LaBiPb2 (space group No. 123) by LDA (remark: doubtful: the cell and its end members may not have kept one structure) => energy of mixing from LaPb3 and LaBi3 in the Pm-3m structure 10.67 meV/atom